Simulation summary

DFT (PBE) gives zirconium(IV) silicate (Pmmm) a heat of formation of -2.71 eV/atom. Experimentally, ZrSiO4 (zircon, I41/amd) has a formation enthalpy of -2033.4 kJ/mol. r2SCAN meta-GGA gives Ta4W4SiCN4 (C222) (on the lattice of Ta4Nb4SiCN4) an electronic DOS in a window of about ±0.4 eV centered on the Fermi energy of 0.439 states/eV per atom.